Computed values

When F interstitial at the asymmetric Σ75 (3 $\bar{4}$ 0)/(2 $\bar{1}$1 10) grain boundary in bcc Mo (52.2°) (number 1 of 129 candidate sites, most stable first, ranked by a machine-learned force field, solute areal density 0.67 nm⁻²) is calculated with DFT (PBEsol) (remark: not checked against measurements), the binding energy relative to the solute's most stable bulk Mo site, negative when bound is -3.05 eV.